formula; system; functional; remark; log₁₀ D_eff (cm² s⁻¹) at 100 °C, accounting for trapping in charge state 0, with the Fermi level at the conduction-band minimum; log₁₀ D_eff (cm² s⁻¹) at 200 °C, accounting for trapping in charge state 0, with the Fermi level at the conduction-band minimum; log₁₀ D_eff (cm² s⁻¹) at 300 °C, accounting for trapping in charge state 0, with the Fermi level at the conduction-band minimum; log₁₀ D_eff (cm² s⁻¹) at 400 °C, accounting for trapping in charge state 0, with the Fermi level at the conduction-band minimum
O-vacancy defect in a-InGaZnO₄ cooled at 3 K ps⁻¹; realization no. 2 of the 168-atom cell; HISS + transition-state theory with r2SCAN prefactors; "a learned potential made the glass; not checked against measurements; corrected for the glass's own relaxation"; -24.4; -19.0; -15.5; -13.1